CaMgYTaO6 (space group F-43m); DFT-r2SCAN; cell volume per atom: 12 Å3/atom